(101)-oriented alpha-cristobalite SiO2 with 4.9 Q3 Si-OH surface sites per nm², band of the Hf-O stretch of OH bonded to Hf (mixed with the motion of the slab's own bonds; the highest in wavenumber of 3 such; one mode per cell) at the reacting site before the step Hf-O-H* + TiCl4 → Hf-O-TiCl3* + HCl (earlier: HfCl4 binds at O-H and loses Cl as HCl, then H2O replaces the grafted group's Cl with OH, releasing HCl (three times)), 1.6 nm² surface cell by r2SCAN+rVV10 → mean length of the bonds involved in the stretch 1.916 angstrom, interatomic force constant along the bond axis, from the Cartesian Hessian 25.1 eV/Å²